Computed values

1. surface reaction cyclo[CH2CH2CH2CHCH](ads) → cyclo[CH2CH2CHCHCH](ads) + H(ads) on Ni(111): r2SCAN+rVV10//rev-vdW-DF2 (remark: the same calculation in rev-vdW-DF2 missed its lab check) reaction barrier measured from the adsorbed reactant 0.45 eV, Ea,app (from the gas-phase reactant) -0.89 eV
2. atomic oxygen adsorbed on rhodium (111) with CH3C preadsorbed at 6.0 per nm², simulation cell of 1.01 nm² in the surface plane: rev-vdW-DF2 Bader net charge Q_ads -0.77 e, adsorption-induced work function change 0.05 eV, highest harmonic wavenumber of the adsorbate 489 cm-1
3. LiRhIn2 [Fm-3m]: RPBE (remark: not checked against measurements) SF, summed over both spins 31.3 Å⁻², ⟨vF⟩ 8.97 ×10⁵ m/s, density of states at the Fermi level 0.397 states/(eV atom)
4. interfacial Sn in the Mo(110)/Ti-TiN(111) coincidence interface (Ti-terminated TiN), area per solute 0.98 nm², supercell with 14:13 surface cells, rotation angle 0.8°, in-plane strains in TiN of 0.2% and -2.7%: RPBE (remark: the same calculation in r2SCAN missed its lab check; an idealized interface, with no sites tried inside the TiN) change in Griffith work of interfacial separation per solute atom (Rice-Wang, negative if embrittling), solute on the molybdenum fracture surface -1.60 eV